Within LAK + Landauer transport, S at the Σ7(321)[-111] symmetric tilt GB in fcc Cu (sitting substitutionally on Cu positions, solute excess counted as 4.18 solute atoms per nm²) (remark: the same calculation in r2SCAN missed its lab check on pure metals' clean boundaries; may not be converged) is found to have a specific resistance added to the clean boundary's of 0.55 fΩ m², a specific resistance of 0.712 fΩ m², a mean electron reflection probability of 44.8 % and a Landauer conductance per area of 0.6294 ×10¹⁵ S/m².

Within r2SCAN + Landauer transport, F at the Σ7 (21-30)[0001] symmetric tilt grain boundary in hcp Ru (sitting substitutionally on Ru positions, solute excess counted as 1.64 solute atoms per nm²) (remark: this method missed its lab check on pure metals' clean boundaries) is found to have a specific resistance added to the clean boundary's of 0.079 fΩ m², a specific resistance of 0.655 fΩ m², a mean electron reflection probability of 49.0 % and a Landauer conductance per area of 0.7482 ×10¹⁵ S/m².